Computed values

LiBeSi [P63/mmc] / PBE / ΔE_f 0.0 eV per atom
4H-SiC crystal grown in hydrogen (10^−1 bar, 2200 °C, anion share 1) with Al incorporated at 10^20.5 cm⁻³ and then heat-treated at 1200 °C / VASP (PBEsol with hybrid band edges) (remark: hydrogen from H2 or its compound with the anion, whichever gives it the lower chemical potential) / base-10 logarithm of the hole concentration per cm³ 18.20 / acceptor level above the valence band maximum 0.354 eV / log₁₀ of the solute saturation concentration in cm⁻³ 20.36 / solute supersaturation Δμ 0.116 eV